Calculated properties

## CH3COOH adsorbed on bare Cu(100), coverage 0.99 × 10¹⁴ cm⁻², molecular state
vdW-DF2 results
shortest bond length between an O atom of the adsorbate and an Cu atom of the surface: 2.23 angstrom